Relaxed structures from a DFT study of C on an outer site of N in free-standing monolayer MoSi2N4

They can include metastable forms and reference structures, such as a clean host or a free molecule. Learned potentials proposed many of the starting structures, and made any amorphous part.

A slab (CMo36N143Si72, charge -1), relaxed in rev-vdW-DF2:
252
Lattice="17.4158 0 0 -8.7079 15.0825 0 0 0 23" pbc="T T F"
N 1.451 0.838 7.929
N 4.351 0.838 7.923
N 7.255 0.837 7.913
N 10.159 0.837 7.909
N 13.064 0.837 7.913
N 15.968 0.838 7.924
N 0.002 3.349 7.924
N 2.901 3.349 7.923
N 5.803 3.351 7.913
N 8.707 3.351 7.907
N 11.611 3.351 7.907
N 14.515 3.351 7.913
N -1.45 5.864 7.913
N 1.451 5.862 7.919
N 4.353 5.864 7.913
N 7.255 5.865 7.907
N 10.159 5.865 7.905
N 13.063 5.865 7.907
N -2.902 8.38 7.909
N 0 8.378 7.914
N 2.902 8.378 7.914
N 5.804 8.38 7.909
N 8.707 8.38 7.907
N 11.611 8.38 7.907
N -4.355 10.895 7.913
N -1.452 10.894 7.914
N 1.451 10.893 7.914
N 4.355 10.894 7.914
N 7.257 10.895 7.913
N 10.159 10.895 7.913
N -5.807 13.409 7.923
N -2.906 13.408 7.919
N -0.001 13.407 7.914
N 2.904 13.407 7.914
N 5.808 13.408 7.919
N 8.71 13.409 7.924
Si 0.002 1.675 8.441
Si 2.901 1.675 8.441
Si 5.803 1.675 8.426
Si 8.707 1.675 8.417
Si 11.612 1.675 8.417
Si 14.516 1.675 8.426
Si -1.45 4.188 8.426
Si 1.451 4.186 8.435
Si 4.352 4.188 8.426
Si 7.255 4.189 8.416
Si 10.159 4.189 8.413
Si 13.063 4.189 8.416
Si -2.901 6.703 8.417
Si 0.001 6.701 8.424
Si 2.902 6.701 8.424
Si 5.804 6.703 8.417
Si 8.707 6.704 8.413
Si 11.611 6.704 8.413
Si -4.354 9.218 8.417
Si -1.451 9.217 8.42
Si 1.451 9.216 8.422
Si 4.354 9.217 8.42
Si 7.256 9.218 8.417
Si 10.159 9.219 8.416
Si -5.806 11.733 8.426
Si -2.904 11.732 8.424
Si -0.001 11.731 8.422
Si 2.903 11.731 8.422
Si 5.807 11.732 8.424
Si 8.709 11.733 8.426
Si -7.257 14.247 8.441
Si -4.357 14.246 8.435
Si -1.453 14.245 8.424
Si 1.451 14.244 8.42
Si 4.356 14.245 8.424
Si 7.259 14.246 8.435
N 0.003 1.674 10.18
N 2.899 1.674 10.18
N 5.804 1.674 10.165
N 8.708 1.674 10.157
N 11.611 1.674 10.157
N 14.515 1.674 10.165
N -1.449 4.189 10.165
N 1.451 4.185 10.174
N 4.352 4.189 10.165
N 7.256 4.189 10.156
N 10.159 4.189 10.153
N 13.062 4.189 10.156
N -2.901 6.704 10.157
N 0.001 6.703 10.164
N 2.902 6.703 10.164
N 5.804 6.704 10.157
N 8.707 6.704 10.153
N 11.611 6.704 10.153
N -4.352 9.218 10.157
N -1.45 9.218 10.161
N 1.451 9.217 10.162
N 4.353 9.218 10.161
N 7.255 9.218 10.157
N 10.159 9.217 10.156
N -5.804 11.733 10.165
N -2.903 11.732 10.164
N 0 11.731 10.162
N 2.903 11.731 10.162
N 5.805 11.732 10.164
N 8.707 11.733 10.165
N -7.257 14.248 10.18
N -4.358 14.247 10.174
N -1.453 14.244 10.164
N 1.451 14.243 10.161
N 4.355 14.244 10.164
N 7.26 14.247 10.174
Mo 0.003 0.002 11.433
Mo 2.899 0.002 11.433
Mo 5.805 0 11.414
Mo 8.708 -0.001 11.406
Mo 11.61 -0.001 11.406
Mo 14.514 0 11.414
Mo -1.45 2.513 11.415
Mo 1.451 2.51 11.433
Mo 4.353 2.513 11.415
Mo 7.258 2.514 11.403
Mo 10.159 2.514 11.401
Mo 13.061 2.514 11.403
Mo -2.903 5.028 11.403
Mo 0 5.027 11.414
Mo 2.902 5.027 11.414
Mo 5.806 5.028 11.403
Mo 8.708 5.028 11.399
Mo 11.61 5.028 11.399
Mo -4.354 7.541 11.401
Mo -1.451 7.542 11.406
Mo 1.451 7.541 11.409
Mo 4.354 7.542 11.406
Mo 7.256 7.541 11.401
Mo 10.159 7.541 11.399
Mo -5.805 10.054 11.403
Mo -2.902 10.055 11.406
Mo 0 10.055 11.408
Mo 2.902 10.055 11.408
Mo 5.805 10.055 11.406
Mo 8.708 10.054 11.403
Mo -7.257 12.57 11.415
Mo -4.354 12.569 11.414
Mo -1.451 12.569 11.409
Mo 1.451 12.569 11.408
Mo 4.354 12.569 11.409
Mo 7.257 12.569 11.414
N 8.71 1.678 12.648
N 11.608 1.678 12.648
N 7.26 4.192 12.646
N 10.159 4.191 12.644
N 13.058 4.192 12.646
N -2.905 6.705 12.648
N 5.808 6.705 12.648
N 8.709 6.703 12.644
N 11.61 6.703 12.644
N -4.354 9.214 12.648
N 7.257 9.214 12.648
N 10.159 9.213 12.646
N -0.011 1.682 12.68
N 2.914 1.683 12.681
N 5.814 1.68 12.653
N 14.505 1.68 12.653
N -1.459 4.195 12.653
N 1.451 4.194 12.666
N 4.362 4.195 12.653
N -0.001 6.706 12.655
N 2.904 6.706 12.655
N -1.451 9.217 12.652
N 1.451 9.218 12.654
N 4.354 9.217 12.652
N -5.804 11.722 12.653
N -2.901 11.729 12.655
N 0.001 11.73 12.654
N 2.902 11.73 12.654
N 5.804 11.729 12.655
N 8.707 11.722 12.653
N -7.257 14.232 12.68
N -4.35 14.243 12.666
N -1.449 14.244 12.655
N 1.451 14.245 12.652
N 4.351 14.244 12.655
N 7.253 14.243 12.666
Si 5.811 1.675 14.397
Si 8.71 1.676 14.391
Si 11.608 1.676 14.391
Si 14.508 1.675 14.397
Si -1.453 4.195 14.397
Si 1.451 4.182 14.417
Si 4.356 4.195 14.397
Si 7.258 4.19 14.389
Si 10.159 4.19 14.387
Si 13.061 4.19 14.389
Si -2.904 6.705 14.391
Si 0 6.702 14.4
Si 2.902 6.702 14.4
Si 5.807 6.705 14.391
Si 8.708 6.703 14.387
Si 11.61 6.703 14.387
Si -4.353 9.215 14.391
Si -1.451 9.217 14.395
Si 1.451 9.217 14.397
Si 4.354 9.217 14.395
Si 7.256 9.215 14.391
Si 10.159 9.216 14.389
Si -5.802 11.727 14.397
Si -2.903 11.732 14.4
Si 0 11.731 14.397
Si 2.903 11.731 14.397
Si 5.806 11.732 14.4
Si 8.704 11.726 14.397
Si -4.361 14.248 14.416
Si -1.452 14.245 14.4
Si 1.451 14.244 14.395
Si 4.355 14.245 14.4
Si 7.263 14.249 14.416
Si 0.019 1.665 14.469
Si 2.883 1.665 14.47
Si -7.257 14.267 14.47
N 4.391 0.839 14.907
N 7.269 0.839 14.898
N 10.159 0.838 14.897
N 13.05 0.839 14.899
N 15.927 0.839 14.907
N -0.019 3.384 14.907
N 2.922 3.384 14.908
N 5.814 3.357 14.895
N 8.711 3.353 14.893
N 11.608 3.353 14.893
N 14.505 3.357 14.895
N -1.458 5.875 14.898
N 1.451 5.873 14.904
N 4.361 5.875 14.898
N 7.259 5.867 14.893
N 10.159 5.865 14.892
N 13.059 5.867 14.893
N -2.903 8.379 14.897
N 0 8.381 14.901
N 2.903 8.382 14.901
N 5.806 8.379 14.897
N 8.708 8.376 14.893
N 11.61 8.376 14.893
N -4.349 10.882 14.898
N -1.449 10.891 14.901
N 1.451 10.893 14.902
N 4.352 10.892 14.901
N 7.251 10.882 14.898
N 10.159 10.883 14.895
N -5.787 13.374 14.907
N -2.896 13.403 14.905
N 0.002 13.406 14.901
N 2.9 13.406 14.901
N 5.799 13.403 14.905
N 8.69 13.374 14.907
C 1.451 0.838 15.095
